Calculated properties

a subsurface N interstitial at the Ir(211) stepped surface (the most weakly bound atom of an adsorbed layer of 5.5 N atoms/nm² (4 per cell), with the others left on the surface, most stable site up to 2.15 Å deep) was studied in RPBE on rescaled rev-vdW-DF2 geometries (remark: the same calculation in rev-vdW-DF2 missed its lab check on pure metals; reference state: metastable, as a structure with two adatoms bonded lies lower), where its ΔE relative to on-surface N equals 1.82 eV.